crystal  space group  expt.  theory  result
3R-WSe2  -  WSe2 (P63/mmc): refractive index 4.5  PBE+D3(BJ)  average ε_∞ 13.21; n_avg (long-wavelength limit, mean over directions) 3.634
Li4SO  P4/mmm  -  PBEsol  average ε_∞ 3.651
ordered Ba0.5Sr0.5Hf0.5Zr0.5O3  Pmmm  -  PBEsol  average ε_∞ 4.690
Ga2C3N6  R-3c  -  r2SCAN  average ε_∞ 4.224; n_avg (long-wavelength limit, mean over directions) 2.055
LaYH6O6  P-6  -  PBEsol  average ε_∞ 3.486; n_avg (long-wavelength limit, mean over directions) 1.867; double refraction (n_e − n_o) 0.072
LuAlTa2O8  Immm  -  PBEsol  average ε_∞ 4.891; n_avg (long-wavelength limit, mean over directions) 2.212
Al2InF9  P-3m1  -  PBEsol  average ε_∞ 1.984; n_avg (long-wavelength limit, mean over directions) 1.409; double refraction (n_e − n_o) 0.007
ordered MgTe0.5Se0.5  P-4m2  -  PBE  average ε_∞ 5.145; n_avg (long-wavelength limit, mean over directions) 2.268